At the transition-state theory on rev-vdW-DF2//r²SCAN+rVV10 level, dicobalt hexacarbonyl tert-butylacetylene adsorbed on a full inhibitor layer of (dimethylamino)trimethylsilane (bound by SiMe3(NMe2) + H* → SiC3H9* + C2H7N; 2.8 per nm²), less one molecule per cell, on amorphous SiO2 with 4.1 OH per nm² (1.45 nm² cell) (remark: not checked against measurements; one patch of a glass that a learned potential made; the slab has a lower form; with estimated vibrations) shows a Arrhenius activation energy of molecular desorption (250 °C) of 0.67 eV, a log10 of the rate constant of molecular desorption in s⁻¹ (150 °C) of 10.9 and a log10 of the rate constant of molecular desorption in s⁻¹ (250 °C) of 12.4.

According to transition-state theory on optB88-vdW//r²SCAN+rVV10, the reaction Ru(tmm)(CO)3 → Ru(tmm)(CO)2* + CO* (Ru(tmm)(CO)3 = tricarbonyl(trimethylenemethane)ruthenium) at a full inhibitor layer of FC6H4NH2 (bound by FC6H4NH2 → C6H5NF* + ½ H2; 2.5 per nm²), less one molecule per cell, on bare Ru(0001) slab (1.57 nm² surface unit cell, gas-phase pressure of 10 Pa) (remark: not checked against measurements; from a constrained structure, not a true saddle; the top may be a constrained point on the way into the layer; with estimated vibrations) has a Arrhenius activation energy of the reaction from the adsorbed state (250 °C) of 0.11 eV, a log10 of the rate constant of the reaction from the adsorbed state in s⁻¹ (250 °C) of 12.4, a log10 of the reverse rate constant in s⁻¹ (250 °C) of -11.5 and a log10 of the reaction probability per collision (250 °C) of -3.1.